Calculated properties

Calculations on the Fe_n cluster (n = 3) on silylated α-cristobalite SiO<sub>2</sub>(101) (OSiMe3 coverage 2.4 nm⁻², OH coverage 2.4 nm⁻²) (minimum-energy piled-up or vertical arrangement) with r2SCAN+rVV10 (remark: may include a change of the surface itself; an atom lies within the surface) yield a shortest Fe-Fe distance within the cluster of 2.22 Å, a shortest distance to a surface H atom of 2.12 Å, a net Bader charge on the cluster of 0.30 e, a net Hirshfeld spin moment on the cluster of 9.8 μB and an adhesion energy against the free cluster frozen in this shape (positive if bound) of 1.37 eV. Calculations on Fe4/Pt(111) (minimum-energy piled-up or vertical arrangement) with r2SCAN+rVV10 yield a shortest Fe-Fe distance within the cluster of 2.34 Å, a shortest distance to a surface Pt atom of 2.49 Å, a net Bader charge on the cluster of 1.77 e, a net Hirshfeld spin moment on the cluster of 13.1 μB and an adhesion energy against the free cluster frozen in this shape (positive if bound) of 10.07 eV. With r2SCAN+rVV10, we obtain for Fe cluster with 3 atoms on H-covered Si(111), at one H per top Si atom (most stable isomer identified, with any surface reaction) (remark: an atom lies within the surface; the lowest form lies wholly beneath the top layer; it reacts with the surface, and a lower structure may well be missing) a shortest Fe-Fe distance within the cluster of 2.58 Å, a shortest distance to a surface Si atom of 2.31 Å, a net Hirshfeld spin moment on the cluster of 1.9 μB and an adhesion energy against the free cluster frozen in this shape (positive if bound) of 7.06 eV. With r2SCAN+rVV10, we obtain for the MgO(100)-supported Fe_5 cluster (bare support) (most favorable lying-down configuration) (remark: the flat form isn't level) a shortest Fe-Fe distance within the cluster of 2.29 Å, a shortest distance to a surface O atom of 2.01 Å, a net Bader charge on the cluster of -0.20 e, a net Hirshfeld spin moment on the cluster of 17.4 μB and an adhesion energy against the free cluster frozen in this shape (positive if bound) of 4.18 eV. With r2SCAN+rVV10, we obtain for Fe_6 on ML 1T-HfS<sub>2</sub> (most favorable lying-down configuration) (remark: its magnetic state differs between methods; the flat form isn't level) a shortest Fe-Fe distance within the cluster of 2.37 Å, a shortest distance to a surface S atom of 2.19 Å, a net Bader charge on the cluster of 2.04 e, a net Hirshfeld spin moment on the cluster of 15.6 μB and an adhesion energy against the free cluster frozen in this shape (positive if bound) of 8.57 eV.